Calculated properties

| compound | system | functional | remark | nuclear quadrupole coupling constant C_Q of ¹⁷O [MHz] | EFG asymmetry parameter η |
|---|---|---|---|---|---|
| amorphous InGaZnO4 | O atom (bonded to 2 In and 1 Ga; to 2 In and 2 Ga without the defect; 2.08 Å from the defect) at an O vacancy (charge +2; the missing O was bonded to 2 In and 1 Ga; nearest metals Ga at 2.1 Å, In at 2.5 Å, In at 2.5 Å, Ga at 2.6 Å and Ga at 3.3 Å) | r²SCAN | such values missed their lab check; a learned potential made the glass | 5.71 | 0.05 |